Computed values

Compound & Space group & Functional & Remark & Result \\
\hline
Cu$_6$TaNbTe$_8$ (001) surface & P-4m2, #115 & r2SCAN+rVV10 & - & surface energy per unit area 0.6 J/m^2 \\
SmZrF7 & P21 & HSE06 hybrid DFT & 4f levels left out & calculated direct gap E$_g$^dir 8.46 eV; calculated energy gap including spin-orbit interaction 8.44 eV \\
Li$_2$Cd$_5$O$_5$ (0001) surface & P3m1, #156 & r2SCAN meta-GGA & - & surface energy per unit area 0.6 J/m^2 \\
AgZn$_2$InS$_4$ & I-42m, #121 & r2SCAN meta-GGA & - & modulus of rigidity (G) 23 GPa; elastic modulus 63 GPa \\